First-principles data

| formula | space group | system | method | result |
|---|---|---|---|---|
| VCo | Pm-3m | - | LDA | net spin moment 0.81 μ_B/atom |
| Mg3ZnSTe3 | No. 160 | - | HSE06 | calculated band gap Eg 2.47 eV |
| Fr2Rb6TeSe3 | Fmm2 | - | HSE06 | mh* (harmonic average over directions) 1.860 m0; enthalpy of mixing ΔH_mix from the P-4m2 end members FrRb3Te2 and FrRb3Se2 5.254 meV/atom |
| manganese zinc cobalt selenide (MnZn2CoSe4) | No. 111 | - | HSE06 | minimum optical phonon frequency ω_min at the Γ point (imaginary modes negative) 65.00 1/cm |
| platinum oxide (Pt3O8) | No. 148 | - | r2SCAN | calculated band gap Eg 0.00 eV |
| ordered InP0.5Sb0.5 | No. 160 | - | PBEsol | compression modulus 51 GPa |
| magnesium sodium tin telluride (MgNa2SnTe4) | No. 82 | - | PBEsol | minimum optical phonon frequency ω_min at the Γ point (imaginary modes negative) 27.79 1/cm; mean high-frequency relative permittivity 6.415; directionally averaged long-wavelength refractive index 2.533 |
| Au-Cu-In compound AuCuIn4 | No. 123 | +1% biaxial strain in (110), no Poisson relaxation | r2SCAN | minimum optical phonon frequency ω_min at the Γ point (imaginary modes negative) 64.83 1/cm |
| Y-Cu-Au compound Y2CuAu | No. 225 | - | OFR2 | volume per atom 21.5 Å3/atom |
| In4Sb3Bi | No. 215 | +1.5% biaxial strain parallel to (001) | r2SCAN | strain-induced change in total energy 2.511 meV/atom; mean in-plane stress (negative in compression) 0.783 GPa |
| ordered PtSe0.5S0.5 | No. 69 | -1.5% uniaxial deformation along [100] | r2SCAN | calculated minimum direct band gap 0.466 eV |
| BaTiNb2O8 | P-3m1 | +3% uniaxial strain along [11-20] | PBEsol | minimum optical phonon frequency ω_min at the Γ point (imaginary modes negative) -45.59 1/cm; mean high-frequency relative permittivity 4.222; directionally averaged long-wavelength refractive index 2.055 |